Calculated properties

| Formula | Symmetry | System | Theory | Remark | Result |
|---|---|---|---|---|---|
| 4H-SiC | - | Cd_C center, 4H polytype, hexagonal (h) C site, neutral, 2 unpaired electrons, 1e20 defects/cm³ | HSE06 (partly with r2SCAN force constants) + T-matrix and Boltzmann transport | the same calculation in r2SCAN missed its lab check; leaves out scattering by the defect's spin or reorientation; from a small supercell, whose images affect the defect strongly | κ_lat perpendicular to c at 300 K 127 W/m-K; κ_L ∥ c at 300 K 118 W/m-K |
| second transition state in the aqueous cleavage of the Ge-Ge bond of GeH(OH)2-GeH3 (a cluster model of germanium) by F⁻ with NH4⁺ | - | 3 further explicit waters, etchant at 1 mol/L, its parts already together, direct path with no adduct; at this point: H transfer | B3LYP-D4/C-PCM | - | Ge–Ge distance to the leaving group 4.202 Å; absolute value of the imaginary frequency 1378 cm⁻¹ |
| orthorhombic hafnium oxide HfO₂ | Pca2₁, no. 29 | Feᵢ center | DD-RSH-CAM | - | nearest-neighbour distance d_NN of Fe (neighbour: O), charge +6 1.80 Å; nearest-neighbour distance d_NN of Fe (neighbour: O), charge +3 1.88 Å; nearest-neighbour distance d_NN of Fe (neighbour: O), charge +2 1.93 Å; nearest-neighbour distance d_NN of Fe (neighbour: O), charge +1 1.95 Å; nearest-neighbour distance d_NN of Fe (neighbour: O), charge 0 1.93 Å; nearest-neighbour distance d_NN of Fe (neighbour: O), charge -2 2.09 Å |
| clean GaN(101̄0) surface | - | surface Ga atom (bonded to 3 N, and to Cl of the adsorbate; 0.1 Å below the adsorbate-free surface's top heavy atom) beside reacted AlCl3 (split into AlCl2 (on Ga and N) and Cl (on Ga)), coverage 1.01 per nm² | PBEsol ΔSCF on r2SCAN+rVV10 geometries | its lab check passed, but had no case like this; its calibration, in a metal, may not carry over; other products may be lower | Ga 2p3/2 binding energy (referenced to the vacuum level of the adsorbate-free surface, calibrated to one measured line) 1122.43 eV |
| amorphous indium gallium zinc oxide with an atomic ratio of In:Ga:Zn = 3:2:1 | - | O atom (bonded to 1 Ga and 2 Zn; 3.01 Å from the defect) at interstitial H (charge -1; as H on metal; nearest metals Zn at 1.6 Å, In at 1.9 Å, In at 2.8 Å, Ga at 3.1 Å and In at 3.4 Å) | HSE06 on r2SCAN geometries | such values missed their lab check; a learned potential made the glass; usually not the lowest form at this charge; includes a lasting rearrangement of the glass | ¹⁷O NMR quadrupolar coupling parameter C_Q 4.30 MHz |
| cubic Co | Fm3̄m, no. 225 | in tension along [100], other stresses relaxed | GGA-PBEsol | past the first instability in PBEsol | minimum Co–Co distance at maximum stress among atoms that are neighbors in the unstrained crystal 2.29 Å; largest separation of initially neighboring cobalt atoms at the highest stress reached 2.88 Å |
| aqueous [Mn(C₂HO₄)(H₂O)₄]⁺ ion | - | octahedral, sextet, ligand bound by 2 carboxyl O, protonated at carboxyl O; ligand, in any protonation state: oxalate | B3LYP-D4/C-PCM with 12 explicit outer waters | - | mean length of the Mn–O bonds to the ligand's carboxyl donors 2.284 Å; mean Mn–O(water) bond distance 2.191 Å; number of hydrogen bonds donated to outer-sphere water molecules 8; number of H-bonds accepted by the solute from the outer waters 3 |
| beta-Ga₂O₃ | C2/m, no. 12 | Ni_Ga center, octahedral Ga site, charge +1 | HSE | - | Ni–O distance to the 3 nearest O neighbors 1.88 Å; spring constant along the Ni–O axis for each of the 3 nearest O atoms 7.9 eV/Å²; interatomic distance r(Ni–O) to the 4th closest O atom 1.88 Å; Ni–O stretching force constant for the 4th nearest O atom 7.4 eV/Å²; interatomic distance r between Ni and its 5th–6th closest O atoms 1.93 Å; radial spring constant between nickel and the 5th to 6th closest oxygen atoms 5.0 eV/Å² |
| rhombohedral LaAlO3 | R-3c | F on O's site next to a vacancy of La, in its lowest form at each charge | DD-r2SCAN | rough, as the host's stress is far from linear; not checked against measurements | relaxation volume for q = -2, E_F at the VBM -0.5 Å3; relaxation volume in charge state -2 with the Fermi level at the conduction band minimum 2.2 Å3; rate of change of the formation energy with equibiaxial tensile strain in (001), charge -2, Fermi level at the top of the valence band 80 meV/%; lowest slope of formation energy vs. tensile strain among defect orientations, uniaxial stress along [100], charge -2, Fermi level at the valence band maximum -42 meV/%; strain coefficient of the formation energy (tension positive) for uniaxial loading along [100] with free lateral relaxation, most positive over orientations, charge -2, Fermi level at E_V 49 meV/% |
| hexagonal La2O3 | P-3m1 | N on O's site next to Si on La's site, charge -1, spin 1/2, on the O site with 4 La at a mean 2.39 Å, about C1 symmetry, nucleus: La with 7 O at 2.40 to 2.91 Å, 3.81 Å from the atom with the most spin | HSE | this charge is never the stable one; the cell is far too small for this state | Voronoi atomic spin population ρ 0.123 electrons; site-projected net spin of s character (PAW sphere) 0.001 electrons; p-projected spin magnetization within the atom's PAW sphere 0.006 electrons; d contribution to the site's PAW-sphere spin magnetisation 0.046 electrons; f-electron spin density integrated over the atomic PAW sphere 0.010 electrons |
| (0001) face of alpha-quartz SiO₂ bearing 9.7 geminal silanols per square nanometer | - | etch step (*O)2SiF2 + HCl(g) + H2O(g) → (*O)SiClF2 + *OH + H2O(g) (HCl breaking the Si-O back bond, with H2O as the proton's relay), 1.44 nm² cell | RPBE//r2SCAN+rVV10 | not checked against measurements; a proton is already shared or passed in the adsorbed state | co-adsorption energy of the two reactant molecules (negative if bound) -0.40 eV |
| gaseous Cu(N(CH3)2)(dmap) | - | dmap: 1-dimethylamino-2-propoxide | ωB97M-V//ωB97X-D3(BJ) | - | ground-state spin degeneracy 2S+1 2 |
| single Zn adatom on the Mg(0001) surface | - | - | r2SCAN+rVV10 | this method missed its lab check on barriers | lowest hopping diffusion barrier 0.047 eV; adatom–surface atom exchange barrier, E_ex 0.561 eV |
| InAlP₂ (P-4m2) with S replacing 1.56% of the P atoms, i.e. 3.4×10²⁰ S atoms per cm³ | - | ordered alloy, periodic array of neutral dopants, at the undoped r2SCAN lattice, no spin-orbit coupling | LAK on r2SCAN geometries | not checked against measurements | free-electron count per dopant 1 |
| Ge(111), with one F on each top Ge atom | - | etch step (*Ge)2GeF2 + HCl(g) → (*Ge)GeClF2 + *GeH (HCl breaking the Ge-Ge back bond; once the site has reacted with 1 F2), 1.25 nm² cell | RPBE//r2SCAN+rVV10 | not checked against measurements; an adsorbed atom starts beneath the surface; other bonds change too | product energy with respect to the separated reactants 0.46 eV |
| gallium arsenide GaAs | - | O_As-Sn_Ga pair, charge +1, spin 1/2, about C3v symmetry, nucleus: Ga with 1 O at 2.03 Å and 3 As at 2.44 to 2.51 Å, 3.82 Å from the atom with the most spin, mean of 3 alike | r2SCAN on HSE06 geometries | this charge is never the stable one | Voronoi atomic spin population ρ 0.009 electrons |
| amorphous InGaZnO₄ with 6.9 OH/nm² | - | band of the O-H stretch of OH bonded to two Zn (one mode per cell) at the reacting site before the step O-H* + AlMe3 → O-AlMe2* + CH4, 1.2 nm² cell | GGA-PBEsol | not checked against measurements; one small patch, and a learned potential made the glass | infrared intensity per cell for polarization perpendicular to the surface 15 km/mol |
| dissociation of adsorbed H₂O₂ into 2 adsorbed OH on Rh(111) at a Cl precoverage of 6.0 nm⁻² | - | 1.01 nm² cell | optB88-vdW//rev-vdW-DF2 | not checked against measurements; an adsorbed state may be short-lived | Δ_rE for separately adsorbed species -2.18 eV |
| Mo (bcc) sigma-5 (210)[001] symmetric tilt boundary containing Sc | - | one solute atom per 0.89 nm² | GGA-PBEsol | only its sign in r2SCAN was checked against measurements | change in Griffith work of interfacial separation per solute atom (Rice-Wang, negative if embrittling), solute at the energetically preferred site on either fracture surface -1.25 eV |
| InGaZnO₄:Sc (R3m) at a doping concentration of 7.7×10²⁰ cm⁻³ (6.25% of Zn replaced) | - | crystal with Ga and Zn in separate layers, periodic array of neutral dopants, at the undoped r2SCAN lattice, no spin-orbit coupling | TASK on r2SCAN geometries | not checked against measurements | center of the conduction-band Sc d level relative to the valence band edge 5.82 eV; E_min − E_VBM for the Sc d level in the conduction band 5.80 eV; upper limit of the conduction-band Sc d level above the valence band maximum (VBM) 5.88 eV; occupancy of the Sc d level in the conduction band 0.0 %; degree of localisation on Sc of the Sc d level in the conduction band 75 % |
| amorphous Al₂O₃ with 7.2 OH groups/nm² | - | surface O atom (bonded to H and Al, and to In of the adsorbate; 0.5 Å below the adsorbate-free surface's top heavy atom) beside the adsorbed product of the step O-H* + InMe3 → O-InMe2* + CH4, coverage 0.90 per nm² | PBEsol ΔSCF on r2SCAN+rVV10 geometries | its lab check passed, but had no case like this; one small patch, and a learned potential made the glass; the surface is metastable, as it has a lower form; the product may have lower forms | O 1s binding energy (referenced to the vacuum level of the adsorbate-free surface, calibrated to one measured line) 537.25 eV; O 1s relative binding energy (substrate line set to zero) 1.21 eV |
| gaseous SbOF2 | - | name: difluorooxoantimony | binary-encounter-Bethe (BEB) theory on G0W0 levels//ωB97X-D3(BJ) | not checked against measurements | electron-impact ionisation rate coefficient for Maxwellian electrons at kT = 2 eV 5.2e-17 m³/s; electron-impact ionisation rate coefficient for Maxwellian electrons at kT = 3 eV 6.4e-16 m³/s; electron-impact ionisation rate coefficient for Maxwellian electrons at kT = 5 eV 5.8e-15 m³/s; electron-impact ionisation rate coefficient for Maxwellian electrons at kT = 10 eV 3.8e-14 m³/s |
| SiHCl₃* → SiHCl₂* + Cl* on the Si-terminated CoSi₂(111) surface with 6.3 CH₂CHCH₂/nm² preadsorbed | - | 1.12 nm² cell | r2SCAN+rVV10//rev-vdW-DF2 | the same calculation in rev-vdW-DF2 missed its lab check on clean surfaces' barriers; the surface itself rearranges; the search may have missed a lower arrangement of the layer; the barrier may be too low, as DFT didn't follow the whole path | E_a from the adsorbed reactant 3.77 eV; energy of the activated complex relative to the reactant in the gas phase 3.34 eV |
| AlN(101̄0) with every surface Al capped by one NH₂ and every surface N by one H | - | reaction N-H* + ZrCl4 → N-ZrCl3* + HCl (first ligand exchange), 0.93 nm² cell | r2SCAN+rVV10 | - | E_HOMO − E_vac of the slab before the reaction step -5.28 eV; slab LUMO energy relative to vacuum before the reaction step -1.14 eV |
| surface reaction SiH₂I₂* → SiHI₂* + H* over PtSi(011), Si-terminated, axes b < a < c, with a preadsorbed Pt density of 17.7 per nm² | - | 1.58 nm² cell | rev-vdW-DF2 | not checked against measurements; an adsorbed state may be short-lived; it may split as it lands; a pose with a barely broken bond is lower | Δ_rE for separately adsorbed species -1.18 eV |
| tetragonal titanium tantalum nitride TiTaN₂ | I4₁/amd, no. 141 | diffusion of the Pt_N-V_N complex, an ordered alloy | PBEsol on r2SCAN geometries | the same calculation in r2SCAN missed its lab check; diffusion in real samples may be far faster | activation energy of diffusion with equilibrium vacancies, referenced to N₂ 4.88 eV |
| gas-phase DEA e⁻ + Mo(CO)(PH₃) → [Mo(PH₃)]⁻ (loosely held together) + CO | - | - | PBE0-D3(BJ)//ωB97X-D3(BJ) | not checked against measurements; a ground state's spin is unsure; the neutral has a lower form | thermochemical threshold at 0 K 1.19 eV |
| amorphous indium gallium zinc oxide with an atomic ratio of In:Ga:Zn = 1:3:2 | - | O atom (bonded to 2 Ga and 1 Zn; 3.09 Å from the defect) at an O vacancy (charge 0; the missing O was bonded to 2 Ga and 1 Zn; nearest metals Ga at 1.5 Å, Ga at 1.6 Å, Zn at 1.9 Å, Ga at 3.5 Å and Zn at 3.5 Å) | LAK on r2SCAN geometries | such values missed their lab check; a learned potential made the glass | ¹⁷O NMR quadrupolar coupling parameter C_Q 4.57 MHz |
| amorphous InZnO_x (In/Zn = 1/2) | - | O atom (bonded to 1 In and 3 Zn; 3.66 Å from the defect) at interstitial H (charge +1; as a hydroxyl; nearest metals Zn at 2.4 Å, Zn at 2.4 Å, Zn at 2.5 Å, Zn at 2.6 Å and In at 2.6 Å) | HSE06 on r2SCAN geometries | such values missed their lab check; a learned potential made the glass; the sign means little, as η is near 1 | ¹⁷O NMR quadrupolar coupling parameter C_Q -1.30 MHz |
| a single Bi adatom at a close-packed step of Ag(100) | - | - | GGA-PBEsol | the same calculation in r2SCAN+rVV10 missed its lab check on metal adatoms | adatom adsorption energy at the lower step edge, referenced to the isolated atom (negative if bound) -3.521 eV |
| orthorhombic palladium silicide PdSi | Pnma, no. 62 | rearranged defect that replaces one Si with C | RPBE | not checked against measurements | formation energy relative to that of interstitial C next to a vacancy of Si -0.75 eV |
| amorphous In-Ga-Zn oxide (In:Ga:Zn = 3:1:2) | - | In atom (bonded to 5 O; 2.78 Å from the defect) at interstitial H (charge +1; as a hydroxyl; nearest metals Zn at 2.5 Å, In at 2.5 Å, In at 2.8 Å, In at 2.9 Å and Ga at 2.9 Å) | LAK on r2SCAN geometries | such values missed their lab check, which had only other elements; a learned potential made the glass | ¹¹⁵In quadrupole coupling C_Q (eQV_zz/h) 106 MHz |